{"compound": "Ba₂RuZnO₆", "space_group": "Fm3̄m, #225", "method": "DFT-HSE06", "remark": "not the ground state; without LO-TO splitting", "highest optical phonon frequency at Γ [cm-1]": 754}